DFT results

formula & symmetry & case & theory & result \\
\hline
Zn4CuPd & C2/m & - & rev-vdW-DF2 & density of states within about 0.2 eV of the Fermi level 0.277 states/eV per atom \\
Cd4SnO5 & R3m & at 8 GPa & DFT-PBEsol & density of states within about 0.2 eV of the Fermi level 0.115 states/eV per atom \\
Au2Ag5 & C2/m & - & WC & density of states within about 0.2 eV of the Fermi level 0.270 states/eV per atom \\
SnAlNi & F-43m & - & DFT (LDA) & density of states within about 0.2 eV of the Fermi level 0.325 states/eV per atom; mean Fermi velocity 9.802 10⁵ m/s \\
Ti2ZrSi2 & P4/mbm & - & DFT-PBEsol & density of states within about 0.2 eV of the Fermi level 0.770 states/eV per atom \\
rock-salt hafnium nitride & Fm-3m & uniaxially strained by -1.2% along [111] & DFT-r2SCAN & density of states within about 0.2 eV of the Fermi level 0.296 states/eV per atom; mean Fermi velocity 11.02 10⁵ m/s; energy relative to the unstrained cell 1.801 meV/atom; uniaxial stress, positive in tension -4.152 GPa \\
rock-salt tantalum nitride & - & - & optB88-vdW & density of states within about 0.2 eV of the Fermi level 0.428 states/eV per atom; mean Fermi velocity 9.600 10⁵ m/s \\
V6C3N & R3 & - & WC & density of states within about 0.2 eV of the Fermi level 0.671 states/eV per atom \\